First-principles data

- Cd4TeSe3 (I-42m): derived from HSE06, and from the study of doping limits (r2SCAN, against HSE06's band edges) energy span from the hole-doping limit to the electron-doping limit 2.37 eV
- Y3Ru (Pnma): r2SCAN mass per unit volume 5.69 g/cm³, decomposition energy (negative if stable) -11 meV atom⁻¹, E_coh 4.96 eV atom⁻¹, density of states at the Fermi level 0.65 per eV per atom
- orthorhombic neodymium orthoferrite: HSE06 mass per unit volume 6.95 g/cm³, decomposition energy (negative if stable) -12 meV atom⁻¹; vs experimental value: density 6.97 g/cm³ (orthorhombic perovskite, X-ray density)
- CsTbS2 (P63/mmc): r2SCAN conduction-band density of states effective mass 1.18 m_e, density of states effective mass of holes mdh 3.88 m_e, closest approach in energy of the next band to the lowest conduction band in the vicinity of the CBM 0.31 eV, electron effective mass in the lightest direction 0.48 m_e, largest principal value of the conduction-band effective mass tensor 0.57 m_e, splitting between the spin-up and spin-down conduction band minima 0.00 eV